formula  system  theory  remark  result
RuCp2 adsorbed on Si(100)-(2×1), with one OH and one H on each dimer, and every OH on the same side of the row  coverage 0.85 per nm², intact  RPA@PBEsol//r²SCAN+rVV10  not checked against measurements  adsorption energy E_ads (negative = exothermic) -0.63 eV
HCl adsorbed on α-cristobalite SiO2(101) with 4.9 F per nm²  coverage 0.61 per nm², intact  RPBE-D3//r²SCAN+rVV10  not checked against measurements  adsorption energy E_ads (negative = exothermic) -0.20 eV
SiHMe3 adsorbed on β-Si3N4(0001) with 6.0 OH and 6.0 NH per nm²  coverage 0.67 per nm², intact  rev-vdW-DF2//r²SCAN+rVV10  not checked against measurements; the surface is metastable, as it has a lower form  adsorption energy E_ads (negative = exothermic) -0.49 eV
atomic O adsorbed on hydroxylated α-Al2O3(0001), with 15.3 bridging OH per nm²  coverage 0.73 per nm²  rev-vdW-DF2//r²SCAN+rVV10  not checked against measurements  adsorption energy E_ads (negative = exothermic) -1.59 eV; adsorption energy referenced to half a gas-phase O2 molecule 1.49 eV